Simulation summary

DD-r2SCANH run on mercury selenide (space group #154), uniaxial [1-100] strain of +1.6% finished: theoretical smallest direct gap = 2.210 eV; vs observed: unstrained HgSe (F-43m): band gap = 0.0 eV (zero-gap material)